| crystal | symmetry | theory | result |
|---|---|---|---|
| RbVMoCl$_6$ | No. 156 | r²SCAN+rVV10 | theoretical E$_g$ (direct) 1.55 eV |
| MgO$_2$H$_2$(O$_2$) | No. 14 | hybrid DFT (HSE06) | theoretical E$_g$ (direct) 5.45 eV |
| MgCrTi$_2$O$_6$ | No. 1 | r²SCAN+U | theoretical E$_g$ (direct) 0.84 eV |
| ZrCl$_3$ | No. 12 | hybrid DFT (HSE06) | theoretical E$_g$ (direct) 1.48 eV |
| pyrite-type FeO2 | Pa-3 | DFT (r2SCAN) | theoretical E$_g$ (direct) 0.45 eV |
| Cs2ScGaBr6 | Fm-3m | hybrid DFT (HSE06) | theoretical E$_g$ (direct) 3.34 eV |
| KNa$_2$CuO$_2$ | No. 107 | hybrid DFT (HSE06) | theoretical E$_g$ (direct) 3.72 eV |
| CdHfTeO6 | P-31c | r²SCANh | theoretical E$_g$ (direct) 4.36 eV; theoretical energy gap including spin-orbit interaction 4.37 eV; calculated density 7.84 g/cm3; decomposition energy (negative if stable) 64 meV per atom |